Calculated properties

the gas-phase reaction Al(CH3CH(CH2)CH3)2(Me-amd) → Al(CH3CH(CH2)CH3)2 + Me-amd, Me-amd: N,N'-dimethylacetamidinate / ωB97M-V//PBE0-D3(BJ) (remark: not checked against measurements) / reaction enthalpy at 298 K: 510.5 kJ/mol
gas-phase reaction between MoCl5 and SiCl2 yielding the insertion product Mo(SiCl3)Cl4 / PBE0-D3(BJ)//ωB97X-D3(BJ) (remark: the same calculation in ωB97M-V missed its lab check on transition metals' reaction enthalpies) / reaction enthalpy at 298 K: -197.3 kJ/mol
gas-phase reaction Mo(CH2CHCH2)4 → Mo(CH2CHCH2)3 + CH2CHCH2 / rev-vdW-DF2//PBE0-D3(BJ) (remark: not checked against measurements) / reaction enthalpy at 298 K: 207.1 kJ/mol
the gas-phase reaction GaCl2(OiPr) → GaCl2(OH) + propene / PBE0-D3(BJ) (remark: not checked against measurements) / reaction enthalpy at 298 K: 68.9 kJ/mol / reaction entropy at 298 K and 1 bar: 175 J/(mol K)
gas-phase reaction BiCl3 + NH3 → BiCl2(NH2) + HCl / PBE0-D3(BJ) (remark: not checked against measurements) / reaction enthalpy at 298 K: 82.8 kJ/mol / reaction entropy at 298 K and 1 bar: 12 J/(mol K)
gas-phase protolysis WH2Cp2 + HCOOH → WH(HCOO)Cp2 + H2 / ωB97M-V//ωB97X-D3(BJ) (remark: this method missed its lab check on transition metals' reaction enthalpies) / reaction enthalpy at 298 K: -23.8 kJ/mol / Gibbs energy of reaction at 100 °C and 1 bar: -4.7 kJ/mol / Gibbs energy of reaction at 200 °C and 1 bar: 0.4 kJ/mol / Gibbs energy of reaction at 300 °C and 1 bar: 5.2 kJ/mol / Gibbs energy of reaction at 400 °C and 1 bar: 9.8 kJ/mol
ligand redistribution AlCl3(g) + Al(CH3)3(g) → Al(CH3)Cl2(g) + Al(CH3)2Cl(g) / CCSD(T)//ωB97X-D3(BJ) (remark: not checked against measurements) / reaction enthalpy at 298 K: -33.5 kJ/mol
gas-phase reaction Al(CH2CHCH2)(C2H5)2 → AlH(CH2CHCH2)(C2H5) + C2H4 / r2SCAN+rVV10//PBE0-D3(BJ) (remark: the same calculation in ωB97M-V missed its lab check) / reaction enthalpy at 298 K: 125.6 kJ/mol
the gas-phase reaction Rh(EtCp)(chd) → Rh(EtCp) + chd, chd: 1,3-cyclohexadiene / CCSD(T)//PBE0-D3(BJ) (remark: not checked against measurements) / reaction enthalpy at 298 K: 363.5 kJ/mol
protonolysis reaction InCl3(g) + HCOOH(g) → In(HCOO)Cl2(g) + HCl(g) / PW6B95-D3(BJ)//ωB97X-D3(BJ) / reaction enthalpy at 298 K: 0.5 kJ/mol
gas-phase reaction TiCp(OiPr)3 → TiCp(OH)(OiPr)2 + propene / PBE0-D3(BJ) (remark: not checked against measurements) / reaction enthalpy at 298 K: 81.9 kJ/mol / reaction entropy at 298 K and 1 bar: 178 J/(mol K)
the gas-phase reaction Mo(OiPr)6 → MoH(OiPr)5 + Me2CO / ωB97M-V//PBE0-D3(BJ) (remark: not checked against measurements) / reaction enthalpy at 298 K: 129.4 kJ/mol / Gibbs energy of reaction at 298 K and 1 bar: 70 kJ/mol / Gibbs energy of reaction at 500 K and 1 bar: 29 kJ/mol / Gibbs energy of reaction at 700 K and 1 bar: -12 kJ/mol
gas-phase reaction W((CH3)3CN)2(N(CH3)2)2 → W((CH3)3CN)(N(CH3)2)2 + (CH3)3CN / PBE0-D3(BJ) (remark: not checked against measurements; a species has a lower, rearranged form) / reaction enthalpy at 298 K: 514.8 kJ/mol / reaction entropy at 298 K and 1 bar: 196 J/(mol K)
gas-phase oxidative-addition pathway from Co(CO)2(NO) + CH4 to CoH(CH3)(CO)2(NO) / PBE0-D3(BJ)//ωB97X-D3(BJ) (remark: the same calculation in ωB97M-V missed its lab check on transition metals' reaction enthalpies; spin-contaminated; a species has a lower, rearranged form; the path may end in a higher isomer of the product) / reaction enthalpy at 298 K: 91.6 kJ/mol
gas-phase reaction Hf(CH3O)(MeCp)2(CH3) → Hf(CH3O)(MeCp)2 + CH3 / rev-vdW-DF2//PBE0-D3(BJ) (remark: not checked against measurements) / reaction enthalpy at 298 K: 267.3 kJ/mol
gas-phase silylation Ir(MeCp)(chd) + SiH4 → Ir(SiH3)(chd) + MeCpH, MeCpH: 1-methylcyclopentadiene, chd: 1,3-cyclohexadiene / r2SCAN-D4//ωB97X-D3(BJ) (remark: not checked against measurements) / reaction enthalpy at 298 K: 192.5 kJ/mol
gas-phase reaction AlH3 + H2S → AlH2(SH) + H2 / PBE0-D3(BJ) (remark: not checked against measurements) / reaction enthalpy at 298 K: -106.1 kJ/mol / reaction entropy at 298 K and 1 bar: -15 J/(mol K)
gas-phase reaction SnBr4 + HF → SnFBr3 + HBr / r2SCAN-D4//PBE0-D3(BJ) (remark: not checked against measurements) / reaction enthalpy at 298 K: 38.4 kJ/mol
gas-phase reaction MoOF4 + SiCl(OSiH3)3 → Mo(OSi(OSiH3)3)ClF4, second reactant: a molecular model of a chloride; surface modeled: silica / ωB97M-V//ωB97X-D3(BJ) (remark: not checked against measurements) / reaction enthalpy at 298 K: 17.3 kJ/mol / Gibbs energy of reaction at 100 °C and 1 bar: 91.1 kJ/mol / Gibbs energy of reaction at 200 °C and 1 bar: 111.0 kJ/mol / Gibbs energy of reaction at 300 °C and 1 bar: 130.6 kJ/mol / Gibbs energy of reaction at 400 °C and 1 bar: 150.0 kJ/mol
gas-phase reaction Ti(OiPr)4 + HF → TiF(OiPr)3 + iPrOH / PBE0-D3(BJ) (remark: not checked against measurements) / reaction enthalpy at 298 K: -41.5 kJ/mol / reaction entropy at 298 K and 1 bar: 32 J/(mol K)
gas-phase reaction TiCp2Cl2 + NH3 → TiCpCl2(NH2) + CpH / PBE0-D3(BJ) (remark: not checked against measurements) / reaction enthalpy at 298 K: 38.3 kJ/mol / reaction entropy at 298 K and 1 bar: 42 J/(mol K)
gas-phase reaction Sn(OEt)2 → Sn(OH)(OEt) + C2H4 / PBE0-D3(BJ) (remark: not checked against measurements) / reaction enthalpy at 298 K: 66.2 kJ/mol / reaction entropy at 298 K and 1 bar: 160 J/(mol K)
the gas-phase reaction NbH(OEt)4 → Nb(OEt)3 + EtOH / ωB97M(2)//PBE0-D3(BJ) (remark: not checked against measurements) / reaction enthalpy at 298 K: 206.7 kJ/mol
gas-phase reaction Ru(C2H5)Cp(CO)2 + SiCl(OSiH3)3 → RuCpCl(CO)2 + Si(OSiH3)3(CH2CH3), second reactant: a molecular model of a chloride; surface modeled: silica / PW6B95-D3(BJ)//ωB97X-D3(BJ) (remark: not checked against measurements) / reaction enthalpy at 298 K: -4.4 kJ/mol
gas-phase reaction Al(CH3)I2 → AlI2 + CH3 / ωB97M-V//PBE0-D3(BJ) (remark: not checked against measurements) / reaction enthalpy at 298 K: 340.2 kJ/mol
gas-phase reaction Si(CH3)3(NHSi(CH3)3) + cyclo[CH2SiH2CH2SiH2] → Si(CH3)3(CH2SiH2CH2SiH2NHSi(CH3)3), second reactant: a molecular model of a carbosilane ring of two Si; surface modeled: a low-k organosilicate / PW6B95-D3(BJ)//ωB97X-D3(BJ) (remark: not checked against measurements) / reaction enthalpy at 298 K: -87.4 kJ/mol
the gas-phase reaction Ag(acac) + H2O → Ag(OH) + Hacac, acac: acetylacetonato / r2SCAN-D4//PBE0-D3(BJ) (remark: not checked against measurements) / reaction enthalpy at 298 K: 81.8 kJ/mol
ligand redistribution SiBr4(g) + Al(CH3)3(g) → SiBr3CH3(g) + Al(CH3)2Br(g) / ωB97M-V//ωB97X-D3(BJ) (remark: not checked against measurements) / reaction enthalpy at 298 K: -110.9 kJ/mol / Gibbs energy of reaction at 100 °C and 1 bar: -116.7 kJ/mol / Gibbs energy of reaction at 200 °C and 1 bar: -118.8 kJ/mol / Gibbs energy of reaction at 300 °C and 1 bar: -121.0 kJ/mol / Gibbs energy of reaction at 400 °C and 1 bar: -123.2 kJ/mol
gas-phase reaction MoO2Br2 + Si(OH)3(Si(OH)3) → Mo(OSi(OH)3)2Br2, second reactant: a molecular model of an oxygen vacancy, which is an Si-Si bond; surface modeled: silica / r2SCAN-D4//ωB97X-D3(BJ) (remark: not checked against measurements; the new group bends back onto the metal, which a surface may not allow) / reaction enthalpy at 298 K: -263.0 kJ/mol
ligand redistribution AlCl3(g) + SiH2I2(g) → AlCl2I(g) + SiH2ClI(g) / PBE0-D3(BJ)//ωB97X-D3(BJ) (remark: not checked against measurements) / reaction enthalpy at 298 K: -1.2 kJ/mol
gas-phase reaction AlI3 → AlI2 + I / optB88-vdW//PBE0-D3(BJ) (remark: not checked against measurements) / reaction enthalpy at 298 K: 298.0 kJ/mol
gas-phase reaction CF2O → CFO + F / PBE0-D3(BJ) / reaction enthalpy at 298 K: 503.3 kJ/mol / reaction entropy at 298 K and 1 bar: 149 J/(mol K)